Calculated properties

## Cd<sub>3</sub>MgS<sub>2</sub>Te<sub>2</sub> [P3m1]
SCAN results
remark: doubtful: it includes the strain energy of another functional's geometry
formation energy from the elements: -0.73 eV per atom

## Zn<sub>6</sub>Se<sub>5</sub>O [Pm]
AM05 results
formation energy from the elements: -0.66 eV per atom

## KRbCs<sub>2</sub>Cl<sub>3</sub>F [Pm]
PBEsol results
formation energy from the elements: -2.13 eV per atom

## LaZnGa [Ima2]
r²SCAN+rVV10 results
remark: doubtful: it includes the strain energy of another functional's geometry
formation energy from the elements: -0.61 eV per atom

## K<sub>3</sub>HCl<sub>2</sub> [P-3m1]
RPA@r²SCAN results
formation energy from the elements: -1.59 eV per atom

## PbGe<sub>3</sub>Si<sub>8</sub> [P3m1]
PBEsol results
formation energy from the elements: 0.13 eV per atom

## MoNbTa<sub>2</sub>P<sub>4</sub> [Pmm2]
rMS-RPBEl results
remark: doubtful: it includes the strain energy of another functional's geometry
formation energy from the elements: -0.85 eV per atom

## HgCd<sub>3</sub>Sb<sub>4</sub>As<sub>3</sub>P [R3m]
r²SCAN results
formation energy from the elements: 0.12 eV per atom

## GaAl<sub>3</sub>Cd<sub>4</sub>As<sub>4</sub>O<sub>4</sub> [P1]
PBEsol results
formation energy from the elements: -0.87 eV per atom

## ZnAlZr [I4mm]
r²SCAN results
formation energy from the elements: -0.31 eV per atom

## Al<sub>3</sub>CuSc<sub>3</sub>Si<sub>2</sub> [P-62m]
optB88-vdW results
remark: doubtful: it includes the strain energy of another functional's geometry
formation energy from the elements: -0.63 eV per atom

## NiRuHf<sub>2</sub> [P4/mmm]
HSE06 results
remark: doubtful: it includes the strain energy of another functional's geometry
formation energy from the elements: -0.63 eV per atom

## Al<sub>3</sub>Ba [Pmmm]
HSE06 results
remark: doubtful: it includes the strain energy of another functional's geometry
formation energy from the elements: -0.07 eV per atom

## CuRh<sub>3</sub> [P4/mmm]
r²SCAN results
formation energy from the elements: 0.03 eV per atom

## monoclinic V$_{10}$CrMo [#12]
HSE06 results
remark: doubtful: it relaxed to a cell whose proportions differ from the given one's by over 8%
formation energy from the elements: 0.03 eV per atom

## GaNiRhSc [F-43m]
PET-OMat-S (machine-learned potential) results
formation energy from the elements: -0.71 eV per atom